Computed values

orthorhombic CS2 (carbon bisulfide) in Pnma, No. 62; rVV10; lowest optical phonon at the zone centre (negative if imaginary): 25.16 cm⁻¹
tetragonal NpOSe in P4/nmm, No. 129, +1.6% uniaxial strain parallel to [100]; PBEsol (remark: doubtful); density of states within about 0.2 eV of the Fermi level: 2.019 states/eV per atom; spin polarisation near the Fermi level: 99.63 %
monoclinic NiOF3 in C2/m, No. 12; HSEsol (remark: doubtful: the run may have ended in a false, metastable or unconverged electronic or spin state); largest spin moment on one atom: 1.163 μB
cubic Pb2CoPO6 in Fm-3m, No. 225; PBEsol (remark: without LO-TO splitting); highest zone-center phonon frequency: 713 cm⁻¹
tetragonal MnNiZn4Cd2 intermetallic in P4/mmm, No. 123; PBEsol; lattice constant a: 5.502 Å; lattice constant c: 3.857 Å; density: 8.534 g/cm³; mean distance to the nearest neighbour: 2.714 Å
orthorhombic Co6Cu2FeNi intermetallic in Amm2, No. 38; PET-OMat-S (machine-learned potential); volume: 11 Å³ per atom
triclinic KSeO4 in P-1, No. 2; MACE-MPA-0+D3(BJ) (machine-learned potential); formation energy: -1.2 eV per atom
B20 chromium monogermanide in P213, No. 198, [111] axis strained by +1.5%, remaining dimensions unchanged; HSE06; density of states within about 0.2 eV of the Fermi level: 0.239 states/eV per atom; spin polarisation near the Fermi level: -56.92 %; largest spin moment on one atom: 3.193 μB; energy relative to the unstrained cell: 48.34 meV/atom; uniaxial stress, positive in tension: -9.741 GPa
Cr5NiSe8 in P2/m, on the lattice of Cr5NiS8; HSE06 (remark: doubtful); calculated band gap: 0.0 eV
cubic InFeIr2 intermetallic in Pm-3m, No. 221; PBEsol+DMFT; calculated band gap: 0.0 eV
rhombohedral indium gallium aluminum antimonide (InGa4Al2Sb7) in R3m, No. 160; MACE-MPA-0 (machine-learned potential); bulk modulus: 48 GPa
SnSi5 in P-3m1; PBEsol; volume: 22 Å³ per atom